{"formula": "I3Y", "sg": "R-3, rhombohedral", "case": "freestanding sheet, 1 ML", "xc": "HSE06+D3", "average nearest-neighbour interatomic distance [Å]": 3.028, "z_max − z_min of the atomic positions [Å]": 3.513, "length of lattice vector a [Å]": 7.612}
{"formula": "CaAuGa", "sg": "Imm2", "case": "(100) surface, 4.5 Å film", "xc": "r2SCAN", "surface formation energy [J m⁻²]": 0.99}
{"formula": "OTi2Zn", "sg": "P21/m, monoclinic", "case": "neutral N_i center, 32-atom simulation cell", "xc": "r2SCAN", "maximum host-atom displacement Δr_max [Å]": 0.218}
{"formula": "CaSO4", "sg": "P6422", "case": "Na substituting for Ca, 1 in 6", "xc": "r2SCAN", "length of lattice vector a [Å]": 6.980, "lattice parameter c [Å]": 6.318, "avg. dopant–NN distance (8 neighbors) [Å]": 2.508, "ΔV/V (per-atom volumes) [%]": 0.444}
{"formula": "AlIrO4", "sg": "Cmmm, orthorhombic", "xc": "HSE06", "computed energy band gap [eV]": 0.00}
{"formula": "Zr2CuZn6", "case": "(0001) film, about 11 Å thick (on the ordered crystal's own axes), with Hg for the outermost Zn", "xc": "r2SCAN", "work function φ [eV]": 4.52}
{"formula": "PtIn4", "sg": "P4/nbm", "case": "(101) surface, 4.3 Å film", "xc": "PBEsol", "work function φ [eV]": 4.09}
{"formula": "Nb3O6W", "sg": "P1, triclinic", "case": "neutral V_O center (site 1 of 2), pure-element reservoirs, 30-atom supercell", "xc": "HSE06", "remark": "doubtful: it includes the strain energy of another functional's geometry", "E_f [eV]": 3.99}
{"formula": "ordered AlP0.5Sb0.5(11-20) surface", "sg": "R3m, rhombohedral", "case": "film thickness 10.3 Å", "xc": "BEEF-vdW", "ionisation energy [eV]": 5.21}
{"formula": "GeLa2Rh3", "sg": "R-3m, rhombohedral", "case": "neutral V_Ge center, 24-atom simulation cell", "xc": "PBEsol", "electronic DOS in a window of about ±0.4 eV centered on the Fermi energy [states/eV per atom]": 0.489}
{"formula": "LaNiS3Sc(010) surface", "sg": "P21/m, monoclinic", "case": "film thickness 3.7 Å", "xc": "PBEsol", "surface formation energy [J m⁻²]": 0.86}
{"formula": "Nb4Pt3Rh(110) surface", "sg": "P4/mmm, tetragonal", "case": "film thickness 3.9 Å", "xc": "PBEsol", "surface formation energy [J m⁻²]": 2.61}
{"formula": "AlCuNiZr", "sg": "F-43m, cubic", "xc": "PBEsol", "electronic DOS in a window of about ±0.4 eV centered on the Fermi energy [states/eV per atom]": 0.470}
{"formula": "Mg2Sr3Zn7(100) surface", "sg": "C2/m, monoclinic", "case": "film thickness 14.0 Å", "xc": "r2SCAN", "average nearest-neighbour interatomic distance [Å]": 2.839, "film thickness (nucleus to nucleus) [Å]": 12.76, "shortest interatomic distance d_min [Å]": 2.607}
{"formula": "AsCdPbSb", "sg": "I212121, orthorhombic", "xc": "r2SCAN", "D_calc [g/cm^3]": 6.454, "average nearest-neighbour interatomic distance [Å]": 2.732, "length of lattice vector a [Å]": 6.386, "lattice constant b [Å]": 6.452, "lattice parameter c [Å]": 12.90, "mean Pb–neighbor distance (4 nearest neighbors) [Å]": 2.829}
{"formula": "Cr5W(100) surface", "sg": "C2/m, monoclinic", "case": "film thickness 8.6 Å", "xc": "HSE06", "work function φ [eV]": 3.91}